formula; symmetry; system; theory; result
hexagonal C1 Nb2 Si1 (112̄0) surface; #194; 4.8-Å-thick slab; PET-OMAD-S (machine-learned potential); surface energy 2.53 J/m2
Ag5Pb2O6; P-31m; neutral C interstitial, 26-atom cell; BEEF-vdW; density of states within about 0.4 eV of the Fermi level 0.137 states/eV per atom